Computed values

formula, symmetry, method, remark, result
Ca3Ni2In7, Cmmm, PBE, -, lattice parameter along the a axis 4.703 angstrom; lattice parameter b 27.00 angstrom; lattice constant c 4.675 angstrom
NaLiTlPO4, I-4, PBEsol, doubtful, hole effective mass (harmonic mean over directions) 1.093 mₑ